Computed values

compound & symmetry & method & mean distance from O to its 4 nearest neighbours [Å] & mean distance from S to its 4 nearest neighbours [Å] \\
\hline
Hf3Zr3N6SO2 & Cm & DFT-r2SCAN & 2.370 & 2.540 \\